First-principles data

Formula & Symmetry & Case & Theory & Remark & Result \\
\hline
CeIr2Sn2 & P4/nmm, no. 129 & - & r2SCAN & - & density of electronic states g(E) within roughly 0.2 eV on either side of the Fermi level 0.618 states/eV per atom; spin polarisation of the electronic states near the Fermi level 19.92 %; highest spin magnetic moment among all atomic sites 0.980 Bohr magnetons \\
B4PAs2Sb & Cm, no. 8 & - & PBEsol & doubtful & average electron effective mass 0.30 m_e \\
MnPd2Ga & - & (100) slab, film thickness ca. 8 Å, Miller indices {110} in the underlying tetragonal lattice, Cd substitution at the outermost Ga positions & r2SCAN & - & net magnetization 1.16 μB per atom \\
Mg5Pd4Sn & P4/mmm, no. 123 & substitutional Ca on the Mg site (site 3 of 3), 1 in every 20 substituted & r2SCAN & - & cell length a 3.144 angstrom; unit cell dimension c 17.75 angstrom; average bond length at the dopant site (4 nearest neighbors) 2.934 angstrom; change in average atomic volume 1.465 % \\
Sr4Ag & R-3m, no. 166 & substitutional Au on the Ag site, 1 in every 7 substituted & r2SCAN & - & ΔE_sub -1.36 eV \\
In4Ga2As5Sb & P1, no. 1 & neutral vacancy on the As sublattice (site 1 of 5), periodic cell with 24 atoms & HSE06 & - & calculated energy separation between the highest filled and lowest empty states 0.000 eV \\
Al4AsSb3 (11-20) surface & P3m1, no. 156 & 10.6 Å thick film & PBEsol+D3(BJ) & - & electron affinity χ 3.94 eV \\
TaNiSi & Pnma, no. 62 & neutral Si-on-Ni antisite defect, periodic cell with 24 atoms & HSE06 & - & density of electronic states g(E) within roughly 0.4 eV on either side of the Fermi level 0.299 states/eV per atom \\
Mn6IrCo & P-6m2, no. 187 & substitutional Pd on the Co site, 1 in every 6 substituted & r2SCAN+rVV10 & - & ΔE_sub -0.15 eV \\
Rb2VSe5 & C2, no. 5 & - & MACE-MPA-0 (machine-learned potential) & not the ground state & atomic volume 33.7 A^3/atom \\
NbMo3SSe7 & P3m1, no. 156 & substitutional Sb on the S site, 1 in every 4 substituted & HISS & - & density of electronic states g(E) within roughly 0.4 eV on either side of the Fermi level 0.236 states/eV per atom \\
HfTiSi & P-62m & (10-10) surface, 6.0 Å film & r2SCAN+SOC & - & density of electronic states g(E) within roughly 0.2 eV on either side of the Fermi level 1.311 states/eV per atom \\
MgRuNiGa & Pmmm, no. 47 & neutral Ru-on-Mg antisite defect, periodic cell with 32 atoms & r2SCAN & - & mean radial displacement of the defect's first coordination shell (positive outward) -0.023 angstrom; largest atomic shift in the host crystal 0.073 angstrom \\
AlB2-type TiB2 & - & substitutional As on the Ti site, 1 in every 8 substituted & rMS-RPBEl & - & density of electronic states g(E) within roughly 0.4 eV on either side of the Fermi level 0.156 states/eV per atom \\
KFeFCl2 & P4/mmm, no. 123 & substitutional Cs on the K site, 1 in every 6 substituted & PBEsol & - & cell spin magnetic moment 0.000 Bohr magnetons; highest spin magnetic moment among all atomic sites 3.275 Bohr magnetons \\
RbAuBr4 (001) surface & P2_1/c, no. 14 & 17.5 Å thick film & PBEsol & - & calculated direct gap E_g,dir 1.407 eV \\